DFT results

With PBEsol, we obtain for B2 ErZn (Pm-3m) (on the lattice of YZn) a mean distance to the nearest neighbour of 3.050 Å and a mean distance from the Er site to its 8 nearest neighbours of 3.050 Å.
Calculations on monoclinic Ga2Al2NP3 (Cm) with PBEsol yield a volume of 17.4 Å³/atom.
Calculations on trigonal Pb3ZnS2Se2 (P3m1) with HSE06@PBE yield a calculated band gap of 1.57 eV.
With PBEsol, we obtain for BeCd5S2Te4 (P3m1) a volume of 28.9 Å³/atom.
With PBEsol, we obtain for Cs2SnCl6 (I4/mmm) (started as P4/mnc) a formation energy of -1.62 eV/atom.
Calculations on monoclinic ordered Sb3Te0.5Se1.5 (Pm) with r2SCAN yield a density of states within about 0.2 eV of the Fermi level of 0.404 states/eV per atom.
Calculations on AlGaS2Te (Pmm2) with SevenNet-l3i5+D3(BJ) (machine-learned potential) yield a volume of 25.0 Å³/atom.
With r2SCAN, we obtain for trigonal NbMoCo10 (P312) (at p = 1.5 GPa) a net magnetic moment of 1.16 μB/atom.